{"formula": "amorphous InGaZnO4 cooled from the melt at 270 K/ps", "case": "Ga atom (with a share of the trapped electrons; neighbours O at 1.89, 1.92, 2.09 and 2.28 Å; nearest metal In at 3.01 Å; 1.72 Å from the defect) at an O vacancy (charge 0; the missing O was bonded to 2 In and 1 Ga; nearest metals Ga at 1.7 Å, In at 2.0 Å, In at 2.5 Å, Zn at 2.9 Å and In at 3.0 Å)", "xc": "DFT (r2SCAN)", "remark": "such values missed their lab check; a learned potential made the glass", "C_Q(⁷¹Ga) [MHz]": 16.9, "asymmetry parameter of the nuclear quadrupole interaction": 0.41}
{"formula": "C_O in free-standing monolayer BiOCl", "xc": "r2SCAN+rVV10", "remark": "one charge is never the lowest in HSE06 (negative U); such values missed their lab check", "acceptor ionization energy (0/-) [eV]": 1.31, "(0/-) thermodynamic transition level below the conduction band edge [eV]": 1.89, "(0/-1) transition level referenced to vacuum [eV]": -6.41, "(-/2-) thermodynamic transition level above the valence band edge [eV]": 1.49, "(-/2-) thermodynamic transition level below the conduction band edge [eV]": 1.70, "(-1/-2) transition level referenced to vacuum [eV]": -6.22}
{"formula": "Mo on W's site in amorphous W64B20N16", "case": "mean over sites", "xc": "DFT (r2SCAN)", "remark": "not checked against measurements; a learned potential made the glass", "substitution energy with bulk Mo and bulk W as reference states [eV]": -0.24}
{"formula": "cyclo[CH(SiI2)CHCHCHCH](ads) → C5H5(ads) + SiI2(ads) over Si-terminated NbSi2 (10-12)", "xc": "RPBE//rev-vdW-DF2", "remark": "not checked against measurements; a bond is so stretched that an adsorbate may be little more than its pieces; the surface itself rearranges", "reaction energy for separately adsorbed reactants and products [eV]": -0.10}
{"formula": "SiGe (F-43m) with Pb replacing 3.12% of the Ge atoms (7.3×10²⁰ cm⁻³)", "case": "non-SOC calculation, ordered alloy host at its undoped r2SCAN lattice constants, periodic neutral impurity array", "xc": "HSE06 on r2SCAN geometries", "remark": "not checked against measurements", "conduction band velocity renormalization v/v_undoped at the nominal Fermi level for one electron per dopant (corrected for Brillouin-zone folding)": 1, "unfolded CB spectral weight at E_F assuming 1 e⁻ per dopant [%]": 96, "lead admixture in the conduction band at the level reached if each dopant gave one electron [%]": 2.2, "contribution of the replaced host atom to the conduction band before doping, at the Fermi level for one electron per dopant [%]": 1.7}
{"formula": "Cu/TaN/Cu trilayer of fcc Cu(111) and N-terminated rock-salt TaN(111), 7 atomic planes thick", "case": "bottom-to-top order, 13:9:13 commensurate interface supercell (surface cells per layer), max. strain 1.5%, layer-to-layer twist of close-packed rows 14°, then 14°, top and bottom electrodes aligned", "xc": "PBEsol + Landauer transport", "remark": "the same calculation in r2SCAN missed its lab check on sharp joins of pure metals; an idealized interface; a layer is distorted or partly rebuilt", "RA [fΩ m²]": 4.08, "average reflection probability R [%]": 81.9, "specific Landauer conductance (per unit area) [×10¹⁵ S/m²]": 0.2008}
{"formula": "β-ZrF4 (100) facet", "case": "reaction Zr* + F* + Htfac(g) → Zr(tfac)* + HF(g) (tfac = trifluoroacetylacetonate) at a top Zr atom (originally bonded to 6 F), 1.54 nm^2 surface supercell", "xc": "r2SCAN+rVV10", "remark": "not checked against measurements", "reaction energy of the ligand uptake step [eV]": -0.85}
{"formula": "gas-phase dissociative ionization e⁻ + SnMe3(NC4H8) → SnMe3 + NC4H8⁺ (rearranged) + 2 e⁻", "case": "ligand: pyrrolidino", "xc": "r2SCAN-D4//ωB97X-D3(BJ)", "remark": "not checked against measurements", "minimum energy thermochemically required for the reaction at 0 K [eV]": 7.78}